DFT results

At the PBEsol level, SnFeMn in Pnma (-2.4% (001) biaxial strain) shows a maximum first-shell bond length around manganese of 2.706 angstrom and a lattice strain perpendicular to the (001) planes of 1.761 %.
At the PBEsol level, FeMn$_{3}$Nb$_{4}$ in Pmmm shows a maximum first-shell bond length around manganese of 2.626 angstrom.
According to r2SCAN, Mn$_{6}$CrTi$_{5}$ in Immm (P = 7.5 GPa) has a maximum first-shell bond length around manganese of 3.021 angstrom and a volumetric strain of -3.308 %.
At the r2SCAN level, MnFeCo2Ni4 in Pmm2 (-4.5% biaxial strain in the (001) plane) shows a maximum first-shell bond length around manganese of 2.583 angstrom and a lattice strain perpendicular to the (001) planes of 6.037 %.
At the PBEsol level, manganese tetraboride (MnB$_{4}$) in Immm shows a maximum first-shell bond length around manganese of 2.176 angstrom.
At the PBEsol level, Mn2AlB2 MAB phase in Cmmm shows a maximum first-shell bond length around manganese of 2.156 angstrom.
At the r2SCAN level, Ru$_{3}$Mn in Pmmn (+1.2% (001) biaxial strain) shows a maximum first-shell bond length around manganese of 2.694 angstrom and a lattice strain perpendicular to the (001) planes of -0.820 %.
At the r2SCAN level, Hf$_{3}$Mn$_{2}$Si$_{4}$ in C2/m (+2.25% (001) biaxial strain) shows a maximum first-shell bond length around manganese of 2.348 angstrom and a lattice strain perpendicular to the (001) planes of -1.258 %.
According to PBEsol, InMn$_{5}$ in Cmmm has a maximum first-shell bond length around manganese of 2.707 angstrom.
At the PBEsol level, Fe2PdMn6 in C2/m (+0.8% biaxial strain in the (001) plane) (remark: not the ground state; doubtful) shows a maximum first-shell bond length around manganese of 2.753 angstrom and a lattice strain perpendicular to the (001) planes of -0.679 %.
According to PBEsol, Ir$_{2}$MnTa in Pmmm (+0.75% (001) biaxial strain) (remark: not the ground state) has a maximum first-shell bond length around manganese of 2.746 angstrom and a lattice strain perpendicular to the (001) planes of -0.795 %.